Task: estimate the r2SCAN+SOC result for AuAg$_6$In$_2$ (C2/m, #12).
Answer: formation energy from the elements -0.08 eV/atom

Q: What does PBEsol+D3(BJ) give for ordered In$_{0.125}$Ga$_{0.875}$P$_{0.625}$As$_{0.375}$ (Cm, #8) (remark: doubtful: it includes the strain energy of another functional's geometry)?
A: The formation energy from the elements is -0.29 eV/atom.

Q: What does DFT-r2SCAN give for CGe3 (Pmmn)?
A: The formation energy from the elements is 0.41 eV/atom.

Task: estimate the DFT (LDA) result for Ca$_2$RuH$_6$ (Fm$\bar{3}$m, #225).
Answer: formation energy from the elements -0.78 eV/atom

Task: estimate the r2SCAN+D3(BJ)-ATM result for SrLaAgSTe$_2$ (Cmcm, #63).
Answer: formation energy from the elements -1.65 eV/atom

Q: What does DFT-r2SCAN give for CoPd$_2$Ni (R3m, #160)?
A: The formation energy from the elements is 0.06 eV/atom.

Q: What does TM give for Sr3Ca5 (Cmmm) (remark: doubtful: it includes the strain energy of another functional's geometry)?
A: The formation energy from the elements is 0.02 eV/atom.

Task: estimate the DFT (LDA) result for Ca$_2$Pd (P$\bar{6}$2m, #189) (remark: doubtful: it includes the strain energy of another functional's geometry).
Answer: formation energy from the elements -0.53 eV/atom